Calculated properties

ωB97M(2)//PBE0-D3(BJ) run on gas-phase reaction Al(MeCp)(CH3)2 → Al(CH3)2 + MeCp (remark: not checked against measurements) finished: molar reaction enthalpy at 298 K = 335.4 kJ mol⁻¹